Computed values

[DFT (r2SCAN)] BaCa2Al (P4mm): unscreened plasma energy of free electrons = 2.69 eV, least unscreened plasma energy over polarisations = 2.18 eV, lowest plasmon = 8.74 eV, plasmonic quality −ε1/ε2 at 633 nm = 1.1, sunlight absorbed by an opaque piece = 36 %, daylight through a 10 nm film = 53 %